Simulation summary

Calculations on LiSr2Mg2GaN4 (space group P2_1/m) with r²SCAN yield an enthalpy of formation of -0.81 eV atom⁻¹. With r²SCAN, we obtain for Zr2CuSi2PSe (space group P4/nmm) a net spin moment of 0.00 Bohr magnetons per atom. With r2SCAN+U, we obtain for Mn2Sc3AlO8 (space group P4_332) an enthalpy of formation of -3.28 eV atom⁻¹. Calculations on V3MoN5 (space group P6_3mc) with r²SCAN yield a modulus of rigidity of 253 GPa and a Young's modulus of 612 GPa.